Compound  Space group  System  Theory  Result
Hf2IrAgSn2  R3m  +1.6% uniaxial strain along [1-100]  SCAN  mh* (harmonic average over directions) 0.377 mₑ
Cd6S3SeTe2  P3m1  +3% biaxial strain in the (11-20) plane  LDA  a-axis lattice constant 4.321 Å; length of lattice vector c 21.57 Å; calculated density 5.430 g/cc; ⟨dNN⟩ 2.588 Å; shortest center-to-vertex distance in the Se coordination polyhedron 2.624 Å; maximum first-shell bond length around selenium 2.640 Å